Calculated properties

With MACE-MPA-0 (machine-learned potential), we obtain for La4Mn3CoSi4 (Pmm2) a volume of 21.0 Å^3/atom. Calculations on InGaTe2 (R3m) with PBE+D3 yield a volume of 34.1 Å^3/atom. Calculations on ordered CdSe0.25Te0.75 (P1) (Cm atomic arrangement with 42% mixed pairs) with bond-order (force field) yield a volume of 32.3 Å^3/atom. With PBEsol, we obtain for Nb2TaN3 (P2_1/m) (under uniaxial strain of -1% in the [001] direction) a volume of 10.5 Å^3/atom.